{"formula": "elemental rhodium", "sg": "Fm-3m", "case": "Co solute atom at the (111) surface, unreconstructed vicinal (332) surface, close-packed B-type steps (triangular microfacet), terrace width 12.3 Å, one Co atom per 8.0 Å of step length", "xc": "RPBE on rescaled PBEsol geometries", "remark": "the same calculation in r2SCAN+rVV10 missed its lab check", "step binding energy (most stable step site vs. most stable terrace site, positive if the step is favored) [eV]": 0.10, "step energy change Δβ per unit length (Co moved from terrace to step) [meV/Å]": -13, "base-10 logarithm of the occupation of the most favourable step site relative to the most favourable terrace site (dilute Boltzmann approximation, 25 °C)": 1.7, "base-10 logarithm of the occupation of the most favourable step site relative to the most favourable terrace site (dilute Boltzmann approximation, 200 °C)": 1.1, "base-10 logarithm of the occupation of the most favourable step site relative to the most favourable terrace site (dilute Boltzmann approximation, 400 °C)": 0.8}